{"formula": "InGaZnO₄ quenched into the amorphous state at 270 K ps⁻¹", "case": "O atom (bonded to 3 Ga; 3.54 Å from the defect) at an O vacancy holding two H (charge +2; as one H on metal and a hydroxyl; the missing O was bonded to 2 Ga and 1 Zn; nearest metals Ga at 1.8 Å, Zn at 1.9 Å, Ga at 2.4 Å, In at 2.8 Å and Zn at 3.6 Å)", "xc": "HSE06 on r2SCAN geometries", "remark": "such values missed their lab check; a learned potential made the glass; includes a lasting rearrangement of the glass", "electric quadrupole coupling constant C_Q of the O-17 nucleus [MHz]": 6.01}